DFT results

According to SCAN, the Mn-Fe-Pt-Co compound MnFePtCo₅ [No. 47] (+2% uniaxial strain along [010], other dimensions held) has a density of states within about 0.2 eV of the Fermi level of 0.580 states/eV per atom, a spin polarisation near the Fermi level of -47.85 % and a largest spin moment on one atom of 3.674 μB.
At the DFT (PBEsol) level, CdGePAs [No. 160] shows a density of states within about 0.2 eV of the Fermi level of 0.355 states/eV per atom and a mean Fermi velocity of 3.887 10⁵ m/s.
According to SCAN, Ti₄VN₅ (titanium vanadium nitride) [No. 166] has a density of states within about 0.2 eV of the Fermi level of 0.449 states/eV per atom.
According to LAK, Na₄PNF₂ [No. 156] (at 3 GPa) has a density of states within about 0.2 eV of the Fermi level of 0.168 states/eV per atom.
According to DFT (PBE), ZrN [P63/mmc] has a density of states within about 0.2 eV of the Fermi level of 0.368 states/eV per atom.
At the DFT-LDA level, 1T'-TaTe₂ [No. 12] (-1% biaxial strain in the (001) plane) shows a density of states within about 0.2 eV of the Fermi level of 0.374 states/eV per atom.
According to DFT (PBE), NbTi3Si2Ge2 [Pmmm] (+1.5% uniaxial strain along [001]) has a density of states within about 0.2 eV of the Fermi level of 0.642 states/eV per atom, an energy relative to the unstrained cell of 1.468 meV/atom and a uniaxial stress, positive in tension of 1.839 GPa.
At the WC level, Zr₂AlC MAX phase shows a density of states within about 0.2 eV of the Fermi level of 0.346 states/eV per atom.
According to TPSS, NiBN₂ [No. 187] has a density of states within about 0.2 eV of the Fermi level of 0.421 states/eV per atom.
According to DFT (PBE), ordered Ga₀.₁₂₅Al₀.₈₇₅ [No. 65] (-2% uniaxial strain along [010]) has a density of states within about 0.2 eV of the Fermi level of 0.415 states/eV per atom.
At the r2SCAN meta-GGA level, SnCdSe₂ (tin cadmium selenide) [No. 166] (on the lattice of SnZnSe2) shows a density of states within about 0.2 eV of the Fermi level of 0.090 states/eV per atom.
According to DFT (PBEsol), Co₄GeTi [No. 187] (at 20 GPa) has a density of states within about 0.2 eV of the Fermi level of 0.938 states/eV per atom.
According to r2SCAN meta-GGA, WC-type NbN [P-6m2] (-1% uniaxial strain along [0001]) has a density of states within about 0.2 eV of the Fermi level of 0.091 states/eV per atom, an energy relative to the unstrained cell of 2.655 meV/atom and a uniaxial stress, positive in tension of -7.794 GPa.
According to DFT (PBEsol), the Cu-Ni-Sn compound Cu₅NiSn₂ [No. 6] (+1.6% uniaxial strain along [001], other dimensions held) has a density of states within about 0.2 eV of the Fermi level of 0.353 states/eV per atom, an energy relative to the unstrained cell of 1.893 meV/atom and a uniaxial stress, positive in tension of 2.947 GPa.
According to DFT (PBEsol), Si2CGe [Pmn21] (-0.75% biaxial strain in the (001) plane) has a density of states within about 0.2 eV of the Fermi level of 0.172 states/eV per atom, an energy relative to the unstrained cell of 1.823 meV/atom and a mean in-plane stress, positive in tension of -2.401 GPa.
According to DFT (PBEsol), the In-Cu-Sn-Bi compound InCuSnBi [No. 156] has a density of states within about 0.2 eV of the Fermi level of 0.506 states/eV per atom and a mean Fermi velocity of 8.471 10⁵ m/s.
At the DFT (PBEsol) level, ordered Zr₀.₂₅Hf₀.₇₅N [No. 65] shows a density of states within about 0.2 eV of the Fermi level of 0.305 states/eV per atom.
According to rev-vdW-DF2, NbPBr [No. 187] (on the lattice of NbPCl) has a density of states within about 0.2 eV of the Fermi level of 0.377 states/eV per atom.
At the DFT (PBEsol) level, Ta₂NbSi₆ (tantalum niobium silicide) [No. 21] shows a density of states within about 0.2 eV of the Fermi level of 0.349 states/eV per atom.
At the DFT (PBEsol) level, ordered In₀.₅Al₀.₅AsN₂ [No. 115] shows a density of states within about 0.2 eV of the Fermi level of 0.296 states/eV per atom.
At the PW91 level, cubic LuH₂ shows a density of states within about 0.2 eV of the Fermi level of 0.193 states/eV per atom, a mean Fermi velocity of 7.154 10⁵ m/s, a Drude plasma energy (mean over directions) of 5.122 eV and a resistivity times mean free path, ρλ (mean over directions) of 13.73 10⁻¹⁶ Ω m².
At the RPBE level, Ba₂ZrTaO₆ (barium zirconium tantalum oxide) [No. 123] (-1% uniaxial strain along [100]) shows a density of states within about 0.2 eV of the Fermi level of 0.198 states/eV per atom.
At the AM05 level, gamma′-TiNi₃ (remark: doubtful: the average over energy may be far from the value at the Fermi level itself, and can even change the other way) shows a density of states within about 0.2 eV of the Fermi level of 0.498 states/eV per atom and a mean Fermi velocity of 1.922 10⁵ m/s.
At the revTPSS level, ordered Nb₀.₂₅Ta₀.₇₅Si [No. 47] (at 20 GPa) shows a density of states within about 0.2 eV of the Fermi level of 0.386 states/eV per atom.